1. a regular O atom near the interface of amorphous Al2O3 on amorphous InGaZnO4, 3.1 Å into the amorphous Al2O3 from interface 2, total charge +1, reaction: O-H → H on another O, sought towards the channel's middle: HSE06 + transition-state theory with a kT/h prefactor (remark: one path at one site in one model; may include a change elsewhere in the stack; the products have a lower arrangement; not checked against measurements) zero-point-corrected log10 of the reverse reaction rate in s⁻¹ at 125 °C 10.8, zero-point-corrected log10 of the reverse reaction rate in s⁻¹ at 400 °C 11.9
2. SiO2(101) (α-cristobalite, single SiOH: 4.9 nm⁻²), N atom (in C6H19N3OTa; bonded to 2 C and Ta; N-C 1.46 Å, N-Ta 1.98 Å; one of 2 alike) of the adsorbed product of the step O-Ta(NMe2)4* + H2O → O-Ta(NMe2)3(OH)* + HNMe2 (earlier: Ta(NMe2)5 binds at O-H and loses NMe2 as HNMe2), coverage 0.61 per nm²: r2SCAN on r2SCAN+rVV10 geometries (remark: the product may have lower forms) atoms-in-molecules (AIM) charge on N in the ground state -1.25 e, Q_Bader of N (final state, incl. core-hole charge) -1.18 e, core-hole-induced increase in the adsorbate's Bader electron count (overestimates CT) 0.12, spread of the N 1s initial-state shifts across like atoms (highest minus lowest) 0.06 eV
3. Cl_O in a-InGaZnO4, at an O site originally bonded to Ga at 1.93 Å, Zn at 1.95 Å, Ga at 1.97 Å: HSE06 (relaxed in HSE06) (remark: a learned potential made the glass; not checked against measurements; one site in one model; includes a lasting rearrangement of the glass) (+1/-1) CTL below the CBM -0.96 eV
4. the reaction CH3O* → CH3* + O* on Mo/N-terminated β-Mo2N(001): harmonic transition-state theory on r2SCAN+rVV10//rev-vdW-DF2 (remark: the same calculation in rev-vdW-DF2 missed its lab check on barriers) log10(k_f/s⁻¹) at 200 °C -2.6, log10(k_f/s⁻¹) at 300 °C 0.1, log10(k_f/s⁻¹) at 400 °C 2.0, log10(k_rev/s⁻¹) at 300 °C, per site at unit coverages -6.3